First-principles data

CdPbSn2Te4 [Cmmm] was studied in r2SCAN meta-GGA, where its ΔE_mix vs. Cmmm Pb3CdTe4 and Cmmm Sn3CdTe4 equals -4.506 meV per atom.